DFT results

Q: What does HSE06-D3(BJ)//r²SCAN+rVV10 give for the etch step (*Si)(*SiH)Si(OH)2 + H2O(g) + NH3(g) → (*Si)Si(OH)3 + *SiH2 + NH3(g) (H2O breaking the Si-Si chain bond, with NH3 as the proton's relay; once the site has reacted with 1 H2O) on Si(110) surface with each topmost Si atom bonded to one H atom (1.25 nm² cell) (remark: r2SCAN+rVV10 missed its lab check on barriers; a higher saddle may lie on the way; other bonds change too; the saddle covers only a later part of the step; the saddle covers only part of the step)?
A: The activation barrier in the backward direction from an intermediate is 1.61 eV.